First-principles data

HSE06 hybrid DFT gives LiLuW2O8 [P2/c] a calculated electronic band gap of 5.08 eV.
r2SCAN+U gives cubic Ba2MnIrO6 [Fm-3m] a cell volume per atom of 13.6 Å³/atom.